| crystal | system | theory | remark | defect-induced ΔE$_B$(Hf 4f) (initial state, averaged over 2 atoms 2.0 Å from the defect center) [eV] | defect-induced Hf 4f BE shift in the initial-state approximation (one atom, 2.1 Å from the defect center) [eV] | defect-induced ΔE$_B$(O 1s) (initial state, averaged over 2 atoms 2.5 Å from the defect center) [eV] | defect-induced O 1s BE shift in the initial-state approximation (one atom, 2.6 Å from the defect center) [eV] | defect-induced O 1s BE shift in the initial-state approximation (one atom, 2.7 Å from the defect center) [eV] | defect-induced O 1s BE shift in the initial-state approximation (one atom, 2.8 Å from the defect center) [eV] |
|---|---|---|---|---|---|---|---|---|---|
| m-HfO$_2$(001) on a-SiO$_2$ | O vacancy (charge 0; 5.9 Å into the monoclinic HfO2 from the interface; nearest its centre are Hf at 2.0 Å, Hf at 2.0 Å and Hf at 2.1 Å) in a stack | PBEsol on HSE06 geometries | atoms' shifts narrowly missed their lab check; one small model of the interface | -0.01 | -0.29 | 0.17 | 0.18 | 0.09 | 0.09 |